Simulation summary

Calculations on platinum at the aluminum position in A15 triniobium aluminide (#223) (25% Pt substitution) with PBEsol+DMFT yield a maximum long-time d-shell magnetic moment in the paramagnetic phase of 0.130 μ_B and a largest unscreened (instantaneous) d-shell local moment of 1.745 μ_B.
With CHGNet 0.3.0 (machine-learned potential), we obtain for CuZn7Zr8 (#227) (two solute atoms far from each other) a pair association energy (negative favors association) of 0.022 eV.
Calculations on a neutral Mo vacancy in TaW2Mo (Imm2) (36-atom cell, from the pure elements) with r2SCAN+SOC (remark: doubtful: it includes the strain energy of another functional's geometry) yield an E_f of 4.37 eV.
With LDA, we obtain for Pt2YBa (#123) a N(E) within ~0.2 eV of EF of 0.461 states/eV per atom and an average Fermi velocity of 5.708 10⁵ m/s.